Computed values

When NaSiBO4 [No. 161] is calculated with r2SCAN+rVV10, the lowest optical vibration at Γ is 73 cm⁻¹ and the highest vibration at Γ, with the longitudinal shift is 1185 cm⁻¹.
When BeAl2Se4 [No. 227] is calculated with r2SCAN+rVV10, the lowest optical vibration at Γ is 101 cm⁻¹ and the highest vibration at Γ, with the longitudinal shift is 489 cm⁻¹.
We ran r2SCAN+rVV10 on K3NaAu2P2 [No. 6] and found that its lowest optical vibration at Γ is 45 cm⁻¹ and its highest vibration at Γ, with the longitudinal shift is 337 cm⁻¹.
We ran r2SCAN+rVV10 on SiO2 [No. 87] and found that its lowest optical vibration at Γ is 52 cm⁻¹ and its highest vibration at Γ, with the longitudinal shift is 1273 cm⁻¹.
When HfOCl2 [No. 71] is calculated with r2SCAN+rVV10, the lowest optical vibration at Γ is -96 cm⁻¹ and the highest vibration at Γ, with the longitudinal shift is 837 cm⁻¹.
We ran r2SCAN+rVV10 on K2SnAs2 [No. 72] and found that its lowest optical vibration at Γ is 52 cm⁻¹ and its highest vibration at Γ, with the longitudinal shift is 238 cm⁻¹.
We ran r2SCAN+rVV10 on NaLiRa2F6 [No. 123] and found that its lowest optical vibration at Γ is 52 cm⁻¹, its highest vibration at Γ, with the longitudinal shift is 562 cm⁻¹ and its mean frequency of the polar vibrations is 113 cm⁻¹.
When LiZnGa [No. 194] is calculated with r²SCAN, the lowest optical vibration at Γ is 57 cm⁻¹ and the highest vibration at Γ, without the longitudinal shift is 369 cm⁻¹.
We ran r2SCAN+rVV10 on SbAsO4 [No. 11] and found that its lowest optical vibration at Γ is 40 cm⁻¹ and its highest vibration at Γ, with the longitudinal shift is 944 cm⁻¹.
When NaSbTe2 [No. 166] is calculated with r2SCAN+rVV10, the lowest optical vibration at Γ is 64 cm⁻¹ and the highest vibration at Γ, with the longitudinal shift is 183 cm⁻¹.
When Li2Sr2SbP [No. 187] is calculated with r2SCAN+rVV10, the lowest optical vibration at Γ is 92 cm⁻¹, the highest vibration at Γ, with the longitudinal shift is 441 cm⁻¹ and the mean frequency of the polar vibrations is 110 cm⁻¹.
When CsNa2PS4 [No. 31] is calculated with r2SCAN+rVV10, the lowest optical vibration at Γ is 41 cm⁻¹, the highest vibration at Γ, with the longitudinal shift is 582 cm⁻¹ and the mean frequency of the polar vibrations is 90 cm⁻¹.
We ran r2SCAN+rVV10 on CaAl2Te4 [I-4] and found that its lowest optical vibration at Γ is 55 cm⁻¹ and its highest vibration at Γ, with the longitudinal shift is 360 cm⁻¹.
We ran r2SCAN+rVV10 on Sb2TeSe2 [No. 164] and found that its lowest optical vibration at Γ is 55 cm⁻¹, its highest vibration at Γ, with the longitudinal shift is 197 cm⁻¹ and its mean frequency of the polar vibrations is 56 cm⁻¹.
When GdIrH6 [No. 216] is calculated with HSE06, the lowest optical vibration at Γ is 132 cm⁻¹, the highest vibration at Γ, without the longitudinal shift is 2106 cm⁻¹ and the frequency of H in step with its own copies is 1305 cm⁻¹.
When alpha-SnS is calculated with r2SCAN+rVV10, the lowest optical vibration at Γ is 51 cm⁻¹ and the highest vibration at Γ, with the longitudinal shift is 285 cm⁻¹.